Simulation summary

Calculations on Na1 S3 V1 (R3c) with mBJ yield a calculated electronic band gap of 0.49 eV.
With PBE, we obtain for hexagonal InGaO3 (P63/mmc) a calculated electronic band gap of 1.79 eV. In the lab, InGaO3 (β-Ga2O3 type, C2/m) shows a band gap of 3.3 eV (approximate).